DFT results

PBEsol predicts that the (001) facet of MgAg8Sn2 in C2/m (12.7 Å film) has a work function Φ of 4.30 eV.
rSCAN predicts that a slab cut parallel to the (100) plane of gallium(III) antimonide (about 14 Å thick) has a near-Fermi-level density of states (DOS, window half-width ≈ 0.2 eV) of 0.400 states/eV per atom.